Computed values

[LDA] Li5NBr2 [Immm]: calculated smallest direct gap = 2.388 eV
[r²SCAN+rVV10] Zr2Co2Sn [P4/mbm, no. 127], (1 0 1)-oriented surface, film 11.9 angstroms in thickness: surface energy = 2.1 J/m²
[WC] GaAlB2P4 [Pm], neutral Al-on-Ga antisite, 64-atom cell: calculated widest gap near the Fermi level = 0.480 eV, calculated gap between filled and empty levels = 0.480 eV
[r²SCAN+D3(BJ)] Cu3Nb2O8 [P-1, no. 2], Nb-site Mo, 1 of 4 replaced (remark: not the ground state): net spin moment of the cell = 5 μB, largest spin moment on one atom = 0.662 μB
[r2SCAN] RbMgBi [P4/nmm, no. 129]: volume = 36 Å³ per atom
[optB88-vdW] IrPtNi4Al6 [P1, no. 1], Al-site Hg (site 4 of 6), 1 of 18 replaced (remark: doubtful: it includes the strain energy of another functional's geometry): substitution energy = 2.4 eV
[HSE06] BaTa2S6 [C2/m, no. 12]: calculated band gap = 2.0 eV
[LDA (VWN)] CuAgSn8 [C222, no. 21]: density of states within about 0.4 eV of the Fermi level = 0.458 states/eV per atom
[HSE06] Ti2AlC MAX phase, Ti-site Ca, 1 of 16 replaced: density of states within about 0.4 eV of the Fermi level = 0.310 states/eV per atom
[r2SCAN] scandium(III) telluride [P2_1/m, no. 11], (0 1 0)-oriented surface, film 10.1 angstroms in thickness: electron affinity = 4.5 eV
[r2SCAN] beta1-Cu3Al [Fm-3m, no. 225], Cu-site W (next to 4 Al and 4 Cu), 1 of 24 replaced: density of states within about 0.4 eV of the Fermi level = 0.348 states/eV per atom
[HSE06] NiTeO4 [P2_1/c, no. 14], O-site F (next to 2 Ni and 1 Te), 1 of 24 replaced: calculated gap between filled and empty levels = 0.782 eV, net spin moment of the cell = 1 μB, largest spin moment on one atom = 1.763 μB
[LDA] Ti4SiC2As [P-6m2, no. 187], (11-20)-oriented surface, film 4.6 angstroms in thickness: density of states within about 0.2 eV of the Fermi level = 0.550 states/eV per atom
[PBEsol] SrHOCl [P6_3mc, no. 186], (11-20)-oriented surface, film 10.3 angstroms in thickness: electron affinity = 1.5 eV
[HSE06] Ba3Ti2PbO9 [P-3m1, no. 164], neutral Pb antisite on the Ti site, 30 atoms per supercell: calculated widest gap near the Fermi level = 3.091 eV, calculated gap between filled and empty levels = 3.091 eV
[BLYP] RhPt2Pd8 [C2/m, no. 12], (0 0 1)-oriented surface, film 11.8 angstroms in thickness: work function = 4.5 eV
[HISS] RuCoCu, (10-10)-oriented film, approx. thickness 9 Å, Pt instead of the outermost Cu: magnetic moment = 1.2 μB per atom
[PBEsol] Ag2SnS2Se [Cmc2_1, no. 36], (1 0 0)-oriented surface, film 12.2 angstroms in thickness: electron affinity = 4.5 eV
[rVV10] HfTeSe4 [C2/m, no. 12], 2D sheet, 1 layer thick: ionization energy = 5.8 eV
[HISS] trigonal bismuth trifluoride, (0001)-oriented surface, film 10.7 angstroms in thickness: calculated band gap = 6.8 eV
[PBEsol] In5P4Sb [Cm, no. 8], neutral interstitial Sb, 30-site supercell, all Δμ = 0 relative to the elemental phases: formation energy = 3.0 eV
[HSE06] Al3BP4 [Cm, no. 8]: calculated band gap = 1.8 eV
[r2SCAN] Y2AuP2O [C2/m]: density of states within about 0.4 eV of the Fermi level = 0.082 states/eV per atom
[HSE06] Sc4PtIn3 [P4/mmm, no. 123], (1 1 0)-oriented surface, film 6.8 angstroms in thickness (remark: doubtful): density of states within about 0.2 eV of the Fermi level = 0.569 states/eV per atom
[HSE06] Rb5ClI4 [Immm, no. 71]: calculated smallest direct gap = 4.819 eV
[r2SCAN] potassium tetrafluorozincate [I4/mmm, no. 139], (1 0 0)-oriented surface, film 10.2 angstroms in thickness: surface energy = 0.4 J/m²
[SCAN] CaRu2BGe2 [P4/mmm, no. 123], neutral B vacancy defect, 24 atoms per supercell: density of states within about 0.4 eV of the Fermi level = 0.304 states/eV per atom
[PBEsol] MgTiCuIn [P4mm, no. 99], (1 1 0)-oriented surface, film 8.5 angstroms in thickness: density of states within about 0.2 eV of the Fermi level = 0.937 states/eV per atom
[PBEsol] Nb6WRh [I4/mmm, no. 139], (1 0 0)-oriented surface, film 4.6 angstroms in thickness: work function = 4.4 eV
[r²SCAN+rVV10] indium vanadate-V, In-site Ru, 1 of 8 replaced: calculated widest gap near the Fermi level = 0.703 eV, calculated gap between filled and empty levels = 0.569 eV
[r2SCAN] Hf2B3 [Cmcm], (100) surface, 5.2 Å film: mean distance to the nearest neighbour = 2.070 Å, distance between the film's outermost nuclei = 3.489 Å, shortest distance between two atoms = 1.804 Å
[N12] CsRbLa2O4 [P-6m2, no. 187]: hole mass (harmonic mean over directions) = 1.742 m_e